transition-state theory on r2SCAN+rVV10 predicts that bis(acetylacetonato)dicarbonylruthenium adsorbed on a full inhibitor layer of aniline (bound by aniline → C6H6N* + ½ H2; 4.5 per nm²), less one molecule per cell, on clean (100) surface of TiN (slab cell with a surface area of 1.78 nm²) (remark: not checked against measurements; with estimated vibrations) has an Arrhenius activation energy of molecular desorption at 250 °C of 0.74 eV, a log10 of the desorption prefactor of the molecularly adsorbed species in s⁻¹ at 250 °C of 18.7, a log10[k_des,mol (s⁻¹)] at 150 °C of 9.8, a log10[k_des,mol (s⁻¹)] at 250 °C of 11.5 and a log10[k_des,mol (s⁻¹)] at 350 °C of 12.7.